[r2SCAN+rVV10] amorphous InGaZnO4 with 6.9 OH/nm², band of the Ga-O stretch of OH bonded to Ga (one mode per cell) at the reacting site after the step O-SiH2(NEt2)* + H2O → O-SiH2(OH)* + HNEt2 (earlier: SiH2(NEt2)2 binds at O-H and loses NEt2 as HNEt2), A_cell = 1.2 nm² (remark: one small patch, and a learned potential made the glass; the product may have lower forms): mean length of the stretching bonds = 1.833 Å, Cartesian force constant between the bond's two atoms (along the bond) = 15.6 eV/Å²
[rev-vdW-DF2] otherwise H-passivated Si(001)-(2×1) surface, band of the Si-Cl stretch of Cl bonded to Si (one mode per cell) at the reacting site before the step Cl* + H* → HCl(g) (with one atom from each of two neighbouring top atoms that aren't dimerised (SiH-Cl and SiH-H); each site atom also has an outer H), A_cell = 2.4 nm²: mean length of the stretching bonds = 2.090 Å
[r2SCAN+rVV10] clean Al(111) surface, band of the antisymmetric C-H stretch of CH3 bonded to Al (2 modes per cell) at the reacting site after the step SiMe3* → SiMe2* + Me* (earlier: SiMe3(NMe2) dissociates at its bond to NMe2), A_cell = 1.1 nm² (remark: the product may have lower forms): mean length of the stretching bonds = 1.096 Å, Cartesian force constant between the bond's two atoms (along the bond) = 29.7 eV/Å²
[r2SCAN+rVV10] α-quartz SiO2(0001) with a geminal silanol density of 9.7 nm⁻², band of the antisymmetric Si-O stretch of O bonded to two Si (one mode per cell) at the reacting site after the step O-H* + SiMe3(NMe2) → O-SiMe3* + HNMe2, A_cell = 1.4 nm² (remark: the product may have lower forms): mean length of the stretching bonds = 1.641 Å, Cartesian force constant between the bond's two atoms (along the bond) = 23.2 eV/Å²
[r2SCAN+rVV10] OH/H-terminated GaAs(110) (one OH on each surface Ga, one H on each surface As), band of the Mo-O stretch of O bonded to Ga and Mo (mixed with the Ga-O stretch of O bonded to Ga and Mo; one mode per cell) at the reacting site after the step O-H* + MoO2Cl2 → O-MoO2Cl* + HCl, A_cell = 1.4 nm² (remark: the product may have lower forms): mean length of the stretching bonds = 1.798 Å, Cartesian force constant between the bond's two atoms (along the bond) = 29.9 eV/Å², share of the named motion in the band = 63 %
[r2SCAN+rVV10] clean Co(0001) surface, band of the symmetric Co-O stretch of O bonded to three Co and Mo (mixed with the Mo-O stretch of O bonded to three Co and Mo; one mode per cell) at the reacting site after the step MoOCl4 → MoOCl3* + Cl*, A_cell = 0.8 nm² (remark: the product may have lower forms): mean length of the stretching bonds = 2.035 Å, Cartesian force constant between the bond's two atoms (along the bond) = 3.3 eV/Å², share of the named motion in the band = 73 %
[r2SCAN+rVV10] otherwise H-covered Si0.5Ge0.5(001)-2×1, band of the Si-Ge stretch of GeH3 bonded to Si (mixed with the motion of the slab's own bonds; 2 modes per cell) at the reacting site after the step Ge2H6(g) → GeH3* + GeH3* (at the two atoms of one dimer (bare Si and bare Si)), 2.5 nm² cell (remark: the product may have lower forms): mean length of the stretching bonds = 2.373 Å, Cartesian force constant between the bond's two atoms (along the bond) = 8.6 eV/Å², share of the named motion in the band = 56 %
[rev-vdW-DF2] hydroxyl-covered monoclinic ZrO2(-111) with 4.5 bridged OH groups per nm², band of the Hf-O stretch of O bonded to Hf and three Zr (mixed with the Zr-O stretch of O bonded to Hf and three Zr; Zr-O stretch of O bonded to Hf and Zr; one mode per cell) at the reacting site before the step O-HfCl3* + H2O → O-HfCl2(OH)* + HCl (earlier: HfCl4 binds at O-H and loses Cl as HCl), A_cell = 1.3 nm²: mean length of the stretching bonds = 2.111 Å
[r2SCAN+rVV10] (0001)-oriented β-Si3N4 with 6.0 NH2 and 6.0 NH surface species per nm², band of the Ru-C stretch of CH bonded to two C and Ru (mixed with the skeletal bend at CH bonded to two C and Ru; one mode per cell) at the reacting site after the step Ru(chd)(CO)3 → Ru(chd)(CO)2* + CO (chd = 1,3-cyclohexadiene), A_cell = 1.5 nm² (remark: the product may have lower forms): mean length of the stretching bonds = 2.158 Å, Cartesian force constant between the bond's two atoms (along the bond) = 8.3 eV/Å², share of the named motion in the band = 52 %
[rev-vdW-DF2] clean Rh(111) surface, band of the symmetric C-H stretch of CH3 bonded to O (one mode per cell) at the reacting site before the step OMe* + H* → MeOH (earlier: MeOH dissociates at a bond to H), A_cell = 1.0 nm²: mean length of the stretching bonds = 1.102 Å
[PBEsol] amorphous HfO2 with 6.7 OH/nm², band of the antisymmetric Hf-O stretch of O bonded to two Hf (mixed with the bend of OH bonded to two Hf; one mode per cell) at the reacting site after the step O-H* + HfCl4 → O-HfCl3* + HCl, A_cell = 1.2 nm² (remark: one small patch, and a learned potential made the glass; the product may have lower forms): mean length of the stretching bonds = 1.910 Å
[PBEsol] bare InAs(110), band of the symmetric N-C stretch of CH3 bonded to N (one mode per cell) at the reacting site after the step SiMe3(NMe2) → SiMe3* + NMe2*, 1.6 nm² cell (remark: the product may have lower forms): mean length of the stretching bonds = 1.439 Å